{"compound": "the gas-phase ligand exchange MoOCl4 + GeH4 → MoH(O)Cl3 + GeH3Cl", "method": "transition-state theory with Eckart tunneling on ωB97M-V//ωB97X-D3(BJ)", "remark": "not checked against measurements", "decadic logarithm of the fraction of reactive collisions in the infinite-pressure limit at 100 °C": -16.1, "decadic logarithm of the fraction of reactive collisions in the infinite-pressure limit at 200 °C": -13.5, "decadic logarithm of the fraction of reactive collisions in the infinite-pressure limit at 300 °C": -11.8, "decadic logarithm of the fraction of reactive collisions in the infinite-pressure limit at 400 °C": -10.6}
{"compound": "protolytic elimination of H2 from SiHI2OCH3 + CH3OH to form SiI2(OCH3)2 in the gas phase", "method": "transition-state theory with Eckart tunneling on ωB97M-V//ωB97X-D3(BJ)", "remark": "this method missed its lab check on rates", "decadic logarithm of the fraction of reactive collisions in the infinite-pressure limit at 100 °C": -20.3, "decadic logarithm of the fraction of reactive collisions in the infinite-pressure limit at 200 °C": -17.4, "decadic logarithm of the fraction of reactive collisions in the infinite-pressure limit at 300 °C": -15.4, "decadic logarithm of the fraction of reactive collisions in the infinite-pressure limit at 400 °C": -13.9}
{"compound": "gas-phase reaction Ta((CH3)3CN)(N(CH3)2)3 + BCl3 ⟶ Ta(BCl2NC(CH3)3)(N(CH3)2)3Cl, an addition", "method": "transition-state theory with Eckart tunneling on ωB97M-V//ωB97X-D3(BJ)", "remark": "not checked against measurements; a lower saddle may exist; overstated, as the saddle lies below the reactants; may be far slower at low pressure", "decadic logarithm of the fraction of reactive collisions in the infinite-pressure limit at 100 °C": -4.9, "decadic logarithm of the fraction of reactive collisions in the infinite-pressure limit at 200 °C": -5.2, "decadic logarithm of the fraction of reactive collisions in the infinite-pressure limit at 300 °C": -5.3, "decadic logarithm of the fraction of reactive collisions in the infinite-pressure limit at 400 °C": -5.4}
{"compound": "the gas-phase abstraction RhH(CO)4 + NH2 → Rh(CO)4 + NH3", "method": "transition-state theory with Eckart tunneling on ωB97M-V//ωB97X-D3(BJ)", "remark": "not checked against measurements; overstated, as the saddle lies below the reactants", "decadic logarithm of the fraction of reactive collisions in the infinite-pressure limit at 100 °C": -3.2, "decadic logarithm of the fraction of reactive collisions in the infinite-pressure limit at 200 °C": -3.3, "decadic logarithm of the fraction of reactive collisions in the infinite-pressure limit at 300 °C": -3.3, "decadic logarithm of the fraction of reactive collisions in the infinite-pressure limit at 400 °C": -3.3}
{"compound": "gas-phase ligand exchange Ta((CH3)3CN)(N(CH3)2)3 + BH3 → TaH((CH3)3CN)(N(CH3)2)2 + BH2N(CH3)2", "method": "transition-state theory with Eckart tunneling on ωB97M-V//ωB97X-D3(BJ)", "remark": "not checked against measurements; in ωB97M-V at 300 °C it's limited by collisions, so only an upper bound; overstated, as the saddle lies below the reactants", "decadic logarithm of the fraction of reactive collisions in the infinite-pressure limit at 100 °C": 0.0, "decadic logarithm of the fraction of reactive collisions in the infinite-pressure limit at 200 °C": 0.0, "decadic logarithm of the fraction of reactive collisions in the infinite-pressure limit at 300 °C": 0.0, "decadic logarithm of the fraction of reactive collisions in the infinite-pressure limit at 400 °C": 0.0}
{"compound": "gas-phase protolysis TaH3Cp2 + CH3SH → TaH2(CH3S)Cp2 + H2", "method": "transition-state theory with Eckart tunneling on ωB97M-V//ωB97X-D3(BJ)", "remark": "this method missed its lab check on rates", "decadic logarithm of the fraction of reactive collisions in the infinite-pressure limit at 100 °C": -23.5, "decadic logarithm of the fraction of reactive collisions in the infinite-pressure limit at 200 °C": -19.6, "decadic logarithm of the fraction of reactive collisions in the infinite-pressure limit at 300 °C": -17.1, "decadic logarithm of the fraction of reactive collisions in the infinite-pressure limit at 400 °C": -15.2}
{"compound": "protolytic ligand substitution of RuCl4(g) with (CH3)2NNH2(g) that produces Ru(CH3N(CH3)NH)Cl3(g) and releases HCl(g)", "method": "transition-state theory with Eckart tunneling on ωB97M-V//ωB97X-D3(BJ)", "remark": "this method missed its lab check on rates; in ωB97M-V at 300 °C it's limited by collisions, so only an upper bound; a ground state's spin is unsure; overstated, as the saddle lies below the reactants", "decadic logarithm of the fraction of reactive collisions in the infinite-pressure limit at 100 °C": 0.0, "decadic logarithm of the fraction of reactive collisions in the infinite-pressure limit at 200 °C": 0.0, "decadic logarithm of the fraction of reactive collisions in the infinite-pressure limit at 300 °C": -0.2, "decadic logarithm of the fraction of reactive collisions in the infinite-pressure limit at 400 °C": -0.8}
{"compound": "gas-phase oxidative addition of SiHCl3 to PtCl2(CO) to form PtH(SiCl3)Cl2(CO)", "method": "transition-state theory with Eckart tunneling on ωB97M-V//ωB97X-D3(BJ)", "remark": "this method missed its lab check on rates; overstated, as the saddle lies below the reactants; may be far slower at low pressure; another path may be far faster", "decadic logarithm of the fraction of reactive collisions in the infinite-pressure limit at 100 °C": -1.5, "decadic logarithm of the fraction of reactive collisions in the infinite-pressure limit at 200 °C": -2.5, "decadic logarithm of the fraction of reactive collisions in the infinite-pressure limit at 300 °C": -3.2, "decadic logarithm of the fraction of reactive collisions in the infinite-pressure limit at 400 °C": -3.6}
{"compound": "gas-phase reaction HfCp2Cl2 + Si(OSiH3)3 → HfCp2Cl + SiCl(OSiH3)3", "system": "second reactant: a molecular model of an E′ centre, which is a threefold Si with an unpaired electron; surface modeled: silica", "method": "transition-state theory with Eckart tunneling on ωB97M-V//ωB97X-D3(BJ)", "remark": "not checked against measurements; strong spin-orbit coupling is left out", "decadic logarithm of the fraction of reactive collisions in the infinite-pressure limit at 100 °C": -9.2, "decadic logarithm of the fraction of reactive collisions in the infinite-pressure limit at 200 °C": -8.9, "decadic logarithm of the fraction of reactive collisions in the infinite-pressure limit at 300 °C": -8.6, "decadic logarithm of the fraction of reactive collisions in the infinite-pressure limit at 400 °C": -8.4}
{"compound": "protolytic elimination of C2H6 from Ga(C2H5)2(CH3O) + CH3OH to form Ga(C2H5)(CH3O)2 in the gas phase", "method": "transition-state theory with Eckart tunneling on ωB97M-V//ωB97X-D3(BJ)", "remark": "this method missed its lab check on rates", "decadic logarithm of the fraction of reactive collisions in the infinite-pressure limit at 100 °C": -12.0, "decadic logarithm of the fraction of reactive collisions in the infinite-pressure limit at 200 °C": -10.8, "decadic logarithm of the fraction of reactive collisions in the infinite-pressure limit at 300 °C": -9.9, "decadic logarithm of the fraction of reactive collisions in the infinite-pressure limit at 400 °C": -9.2}
{"compound": "protolytic elimination of HCl from Ta(OH)Cl4 + H2O to form Ta(OH)2Cl3 in the gas phase", "method": "transition-state theory with Eckart tunneling on ωB97M-V//ωB97X-D3(BJ)", "remark": "this method missed its lab check on rates", "decadic logarithm of the fraction of reactive collisions in the infinite-pressure limit at 100 °C": -4.9, "decadic logarithm of the fraction of reactive collisions in the infinite-pressure limit at 200 °C": -4.8, "decadic logarithm of the fraction of reactive collisions in the infinite-pressure limit at 300 °C": -4.7, "decadic logarithm of the fraction of reactive collisions in the infinite-pressure limit at 400 °C": -4.6}
{"compound": "gas-phase protonolysis of MeCpPtMe3 by PH3, giving Pt(CH3)3(PH2) and MeCpH", "system": "MeCpH: 1-methylcyclopentadiene", "method": "transition-state theory with Eckart tunneling on ωB97M-V//ωB97X-D3(BJ)", "remark": "this method missed its lab check on rates", "decadic logarithm of the fraction of reactive collisions in the infinite-pressure limit at 100 °C": -19.2, "decadic logarithm of the fraction of reactive collisions in the infinite-pressure limit at 200 °C": -16.1, "decadic logarithm of the fraction of reactive collisions in the infinite-pressure limit at 300 °C": -14.1, "decadic logarithm of the fraction of reactive collisions in the infinite-pressure limit at 400 °C": -12.6}
{"compound": "gas-phase protolysis WH2Cp2 + H2O2 → WH(OOH)Cp2 + H2", "method": "transition-state theory with Eckart tunneling on ωB97M-V//ωB97X-D3(BJ)", "remark": "this method missed its lab check on rates", "decadic logarithm of the fraction of reactive collisions in the infinite-pressure limit at 100 °C": -32.7, "decadic logarithm of the fraction of reactive collisions in the infinite-pressure limit at 200 °C": -26.8, "decadic logarithm of the fraction of reactive collisions in the infinite-pressure limit at 300 °C": -22.8, "decadic logarithm of the fraction of reactive collisions in the infinite-pressure limit at 400 °C": -20.0}
{"compound": "gas-phase ligand-exchange reaction NbF5 + In(CH3)3 → Nb(CH3)F4 + In(CH3)2F", "method": "transition-state theory with Eckart tunneling on ωB97M-V//ωB97X-D3(BJ)", "remark": "not checked against measurements; in ωB97M-V at 300 °C it's limited by the products' separation, so only an upper bound; overstated, as the saddle lies below the reactants", "decadic logarithm of the fraction of reactive collisions in the infinite-pressure limit at 100 °C": -5.1, "decadic logarithm of the fraction of reactive collisions in the infinite-pressure limit at 200 °C": -3.9, "decadic logarithm of the fraction of reactive collisions in the infinite-pressure limit at 300 °C": -3.2, "decadic logarithm of the fraction of reactive collisions in the infinite-pressure limit at 400 °C": -2.8}
{"compound": "gas-phase protolysis Ru(acac)2(CO)2 + N2H4 → Ru(NH2NH)(acac)(CO)2 + Hacac", "system": "Hacac: acetylacetone (enol), acac: acetylacetonate", "method": "transition-state theory with Eckart tunneling on ωB97M-V//ωB97X-D3(BJ)", "remark": "this method missed its lab check on rates", "decadic logarithm of the fraction of reactive collisions in the infinite-pressure limit at 100 °C": -17.7, "decadic logarithm of the fraction of reactive collisions in the infinite-pressure limit at 200 °C": -15.1, "decadic logarithm of the fraction of reactive collisions in the infinite-pressure limit at 300 °C": -13.4, "decadic logarithm of the fraction of reactive collisions in the infinite-pressure limit at 400 °C": -12.2}
{"compound": "the gas-phase protolysis AlH(CH3)2 + CH3CH2OH → Al(CH3CH2O)(CH3)2 + H2", "method": "transition-state theory with Eckart tunneling on ωB97M-V//ωB97X-D3(BJ)", "remark": "this method missed its lab check on rates; overstated, as the saddle lies below the reactants", "decadic logarithm of the fraction of reactive collisions in the infinite-pressure limit at 100 °C": -1.1, "decadic logarithm of the fraction of reactive collisions in the infinite-pressure limit at 200 °C": -2.0, "decadic logarithm of the fraction of reactive collisions in the infinite-pressure limit at 300 °C": -2.6, "decadic logarithm of the fraction of reactive collisions in the infinite-pressure limit at 400 °C": -3.0}